When a shorted capacitor of wurtzite Al0.75Y0.25N (0001) between Si-ended NiSi2(111) electrodes (8 cation planes thick, ordered alloy with zigzag chains of the rarer cation, fluorite-type NiSi2 strained to fit the film, abrupt single-domain model) is calculated with RPBE on r2SCAN+rVV10 geometries (remark: the same calculation in r2SCAN+rVV10 missed its lab check; includes any change in the interface's bonding), the n-type Schottky barrier for P away from the electrode relative to P toward it is 0.32 eV. When a metal-ferroelectric-metal stack of (001)-oriented Pca2_1 Hf0.5Zr0.5O2 and Si-terminated CoSi2(001) at zero bias (16 cation layers thick, ordered alloy, fluorite-type CoSi2 strained to match the film, abrupt interfaces, single domain, polarization referenced to cubic fluorite) is calculated with PBEsol with a finer k-mesh on r2SCAN+rVV10 geometries (remark: the same calculation in r2SCAN+rVV10 missed its lab check; the electrode is strained by up to 5.1%; includes any change in the interface's bonding), the n-type Schottky barrier for P away from the electrode relative to P toward it is 0.01 eV. We ran LDA on r2SCAN+rVV10 geometries on a wurtzite-phase Al0.67Sc0.33N(0001) layer between two aluminum (111) contacts held at the same potential (8 cation planes thick, ordered alloy with zigzag chains of the rarer cation, fcc Al strained to fit the film, abrupt single-domain model, with 1 N added for each outermost cation at its top interface, at the bottom electrode) (remark: the same calculation in r2SCAN+rVV10 missed its lab check; an electrode reconstructed; a band edge is near the Fermi level in r2SCAN+rVV10, so carriers may spill into the film; includes any change in the interface's bonding) and found that its n-type Schottky barrier for P away from the electrode relative to P toward it is -0.22 eV. We ran LDA on r2SCAN+rVV10 geometries on a TiC(001)/P4mm-KNbO3(001)/TiC(001) capacitor under short-circuit boundary conditions (17 cation planes thick, ending in KO, rock-salt TiC strained to fit the film, abrupt single-domain model) (remark: the same calculation in r2SCAN+rVV10 missed its lab check; the electrode is strained by up to 8.1%; sensitive to the k-mesh; carriers spilled into the film in r2SCAN+rVV10, so barriers and fields reflect a pinned band edge, not the interface; includes any change in the interface's bonding) and found that its n-type Schottky barrier for P away from the electrode relative to P toward it is 0.60 eV. We ran spin-polarized r2SCAN+rVV10 on geometries relaxed without spin on an MFM capacitor at V = 0 (film: Pca21 Hf0.5Zr0.5O2 (001), both electrodes: TiN (111) with Ti termination) (8 cation planes thick, ordered alloy, rock-salt TiN strained to fit the film, abrupt single-domain model, polarization counted from cubic fluorite, with 1/6 O removed for each outermost cation at its top interface, at the top electrode) (remark: the same calculation in r2SCAN+rVV10 missed its lab check; a band edge is near the Fermi level in r2SCAN+rVV10, so carriers may spill into the film; includes any change in the interface's bonding) and found that its n-type Schottky barrier for P away from the electrode relative to P toward it is 0.48 eV. We ran PBEsol on r2SCAN+rVV10 geometries on a shorted capacitor of tetragonal (P4mm) PbTiO3 (001) between Pt(001) electrodes (9 cation planes thick, ending in TiO2, fcc Pt strained to fit the film, abrupt single-domain model) (remark: the same calculation in r2SCAN+rVV10 missed its lab check; the film is so thin that its interfaces distort its middle; a band edge is near the Fermi level in r2SCAN+rVV10, so carriers may spill into the film; includes any change in the interface's bonding) and found that its n-type Schottky barrier for P away from the electrode relative to P toward it is 0.61 eV. When the short-circuited Mo(110)/Pca2_1-Hf0.5Zr0.5O2(001)/Mo(110) heterostructure (8 cation planes thick, ordered alloy, bcc Mo strained to fit the film, abrupt single-domain model, polarization counted from cubic fluorite, with 1/2 O removed and 1/2 F added for each outermost cation at its top interface, at the top electrode) is calculated with TASK on r2SCAN+rVV10 geometries (remark: the same calculation in r2SCAN+rVV10 missed its lab check; includes any change in the interface's bonding), the n-type Schottky barrier for P away from the electrode relative to P toward it is -0.01 eV. When a shorted capacitor of polar (Pca21) Hf0.5Zr0.5O2 (111) between Ru(0001) electrodes (6 cation planes thick, ordered alloy, hcp Ru strained to fit the film, abrupt single-domain model, polarization counted from cubic fluorite, with 1/2 O removed and 1/2 F added for each outermost cation at its top interface, at the top electrode) is calculated with PBEsol with a finer k-mesh on r2SCAN+rVV10 geometries (remark: the same calculation in r2SCAN+rVV10 missed its lab check; includes any change in the interface's bonding), the n-type Schottky barrier for P away from the electrode relative to P toward it is -0.26 eV.